PBEsol gives Mn (Fm-3m) (at 10 GPa) a mean density of states in a window of roughly ±0.2 eV centred on E$_{F}$ of 1.398 states/eV per atom, a Fermi-surface average of v$_{F}$ of 4.235 10⁵ m/s and a H − H(P63/mmc) of 21.35 meV atom⁻¹.

HSE06 predicts that tetragonal Ru$_{2}$CoAl$_{4}$ (P4/mmm, No. 123) has a mean density of states in a window of roughly ±0.2 eV centred on E$_{F}$ of 0.213 states/eV per atom, an arithmetic mean of the Voigt and Reuss shear moduli of 93.88 GPa, a Young's modulus (Voigt–Reuss–Hill average) of 238.9 GPa, a C11 of 317.0 GPa, a C12 of 101.0 GPa and a C13 of 105.8 GPa.

revTPSS gives Ti5C4N (Immm) a mean density of states in a window of roughly ±0.2 eV centred on E$_{F}$ of 0.200 states/eV per atom.

r²SCAN-L predicts that WIr2Ga (P4/mmm) has a mean density of states in a window of roughly ±0.2 eV centred on E$_{F}$ of 0.367 states/eV per atom and a Fermi-surface average of v$_{F}$ of 6.615 10⁵ m/s.

BEEF-vdW predicts that monoclinic Au$_{3}$Cu$_{7}$ (C2/m, No. 12) (uniaxial [100] strain of +2.4%) has a mean density of states in a window of roughly ±0.2 eV centred on E$_{F}$ of 0.279 states/eV per atom.

r2SCAN gives hexagonal HfNiGa (P$\bar{6}$2m, No. 189) (uniaxial [0001] strain of +2%) a mean density of states in a window of roughly ±0.2 eV centred on E$_{F}$ of 0.351 states/eV per atom.

r²SCAN+rVV10 predicts that an ultrathin sheet of ordered NbS$_{1.5}$Te$_{0.5}$ (uniaxial Δa/a$_{0}$ = -1.6%, with a the shortest lattice vector) has a mean density of states in a window of roughly ±0.2 eV centred on E$_{F}$ of 0.775 states/eV per atom.

SCAN gives hexagonal Ti$_{3}$Ru$_{2}$Ga$_{3}$ (P$\bar{6}$2m, No. 189) a mean density of states in a window of roughly ±0.2 eV centred on E$_{F}$ of 0.648 states/eV per atom.

PBEsol gives PdNi2AuIn6 (Pm) a mean density of states in a window of roughly ±0.2 eV centred on E$_{F}$ of 0.257 states/eV per atom.

r2SCAN gives CsReCl6 (R-3m) (at 2 GPa) (remark: doubtful: the average over energy may be far from the value at the Fermi level itself, and can even change the other way) a mean density of states in a window of roughly ±0.2 eV centred on E$_{F}$ of 0.475 states/eV per atom.

mBEEF gives orthorhombic Y$_{4}$PtGa$_{3}$ (Imm2, No. 44) (under 1.5 GPa pressure) a mean density of states in a window of roughly ±0.2 eV centred on E$_{F}$ of 0.644 states/eV per atom.

SOGGA predicts that orthorhombic V$_{3}$PtB$_{4}$ (Pmmm, No. 47) (ε$_{biax}$ = +1.5% in the (001) plane) has a mean density of states in a window of roughly ±0.2 eV centred on E$_{F}$ of 0.771 states/eV per atom.

PBEsol gives tetragonal Hf$_{5}$Ni$_{4}$Ge (P4/mmm, No. 123) a mean density of states in a window of roughly ±0.2 eV centred on E$_{F}$ of 0.810 states/eV per atom.

PBEsol gives orthorhombic SrAuGe$_{2}$ (Cmcm, No. 63) (ε$_{biax}$ = -1% in the (001) plane) a mean density of states in a window of roughly ±0.2 eV centred on E$_{F}$ of 0.379 states/eV per atom, an E(ε) − E(0) of 0.856 meV atom⁻¹ and an avg. in-plane stress (+ = tension) of -0.627 GPa.

optB88-vdW predicts that A15 Mo$_{3}$Si (uniaxial [001] strain of -4.5%) (remark: doubtful) has a mean density of states in a window of roughly ±0.2 eV centred on E$_{F}$ of 0.507 states/eV per atom.

PBEsol predicts that rhombohedral GaSb$_{2}$Se (R3m, No. 160) has a mean density of states in a window of roughly ±0.2 eV centred on E$_{F}$ of 0.430 states/eV per atom, a Fermi-surface average of v$_{F}$ of 6.407 10⁵ m/s and a ΔE relative to C2/m of 8.70 meV atom⁻¹.

HSE06 gives trigonal SrLaZn$_{2}$Si$_{2}$ (P$\bar{3}$m1, No. 164) (ε$_{biax}$ = +1.5% in the (0001) plane) a mean density of states in a window of roughly ±0.2 eV centred on E$_{F}$ of 0.317 states/eV per atom.

r²SCAN+D3(BJ) predicts that monoclinic SnZr$_{2}$Se$_{3}$Te$_{2}$S (Cm, No. 8) has a mean density of states in a window of roughly ±0.2 eV centred on E$_{F}$ of 0.214 states/eV per atom.

r2SCAN predicts that cubic TaTi$_{2}$ (Fd$\bar{3}$m, No. 227) (lattice fixed to that of TaV$_{2}$) has a mean density of states in a window of roughly ±0.2 eV centred on E$_{F}$ of 1.143 states/eV per atom, a spin polarisation near the Fermi level of 13.97 % and a highest spin moment of any atom of 0.718 Bohr magnetons.

r2SCAN gives cubic NbO (Pm$\bar{3}$m, No. 221) (shear strain of +4.5% between the [001] and [110] directions) a mean density of states in a window of roughly ±0.2 eV centred on E$_{F}$ of 0.350 states/eV per atom, an E(ε) − E(0) of 9.419 meV atom⁻¹ and a shear stress of 5.380 GPa.

HSE06 gives orthorhombic Ca$_{2}$CuO$_{3}$ (Immm, No. 71) a mean density of states in a window of roughly ±0.2 eV centred on E$_{F}$ of 0.087 states/eV per atom.

GW (G0W0 from PBEsol) predicts that hcp Zn (P63/mmc) (remark: doubtful: the k-mesh, or the interpolation on it, may be too coarse) has a mean density of states in a window of roughly ±0.2 eV centred on E$_{F}$ of 0.218 states/eV per atom and a Fermi-surface average of v$_{F}$ of 13.22 10⁵ m/s.

LDA gives cubic TiCo$_{3}$ (Pm$\bar{3}$m, No. 221) (lattice fixed to that of ZrCo$_{3}$) a mean density of states in a window of roughly ±0.2 eV centred on E$_{F}$ of 1.339 states/eV per atom, a Fermi-surface average of v$_{F}$ of 2.238 10⁵ m/s, a spin polarisation near the Fermi level of -67.09 % and a highest spin moment of any atom of 1.030 Bohr magnetons.

PBEsol predicts that rhombohedral Ti$_{2}$CoPtSi$_{2}$ (R3m, No. 160) (lattice fixed to that of Ti$_{2}$CoNiSi$_{2}$) has a mean density of states in a window of roughly ±0.2 eV centred on E$_{F}$ of 0.554 states/eV per atom, an arithmetic mean of the Voigt and Reuss shear moduli of 47.48 GPa, a Young's modulus (Voigt–Reuss–Hill average) of 133.3 GPa, a C11 of 290.5 GPa, a C12 of 189.4 GPa and a C13 of 199.9 GPa.

LDA predicts that orthorhombic TaAu (Cmme, No. 67) has a mean density of states in a window of roughly ±0.2 eV centred on E$_{F}$ of 0.707 states/eV per atom and a Fermi-surface average of v$_{F}$ of 4.815 10⁵ m/s.

rev-vdW-DF2 predicts that trigonal W$_{2}$NbS$_{4}$Te$_{2}$ (P3m1, No. 156) has a mean density of states in a window of roughly ±0.2 eV centred on E$_{F}$ of 0.387 states/eV per atom.

LDA predicts that PdNiSn4 (P4/mmm) has a mean density of states in a window of roughly ±0.2 eV centred on E$_{F}$ of 0.429 states/eV per atom.

LAK predicts that tetragonal Ca$_{2}$CuO$_{2}$Cl$_{2}$ (I4/mmm, No. 139) has a mean density of states in a window of roughly ±0.2 eV centred on E$_{F}$ of 0.120 states/eV per atom.

r2SCAN gives tetragonal SrAu$_{2}$Ga$_{2}$ (P4/nmm, No. 129) (under 2 GPa pressure) a mean density of states in a window of roughly ±0.2 eV centred on E$_{F}$ of 0.414 states/eV per atom.

LDA gives monoclinic Pd$_{4}$Ag$_{5}$ (C2/m, No. 12) a mean density of states in a window of roughly ±0.2 eV centred on E$_{F}$ of 0.352 states/eV per atom.

PBEsol gives hexagonal ZnAu$_{2}$Ga (P6$_{3}$/mmc, No. 194) a mean density of states in a window of roughly ±0.2 eV centred on E$_{F}$ of 0.195 states/eV per atom.

AM05 gives hexagonal Zr$_{4}$SnC$_{2}$Sb (P$\bar{6}$m2, No. 187) (under 6 GPa pressure) a mean density of states in a window of roughly ±0.2 eV centred on E$_{F}$ of 0.462 states/eV per atom.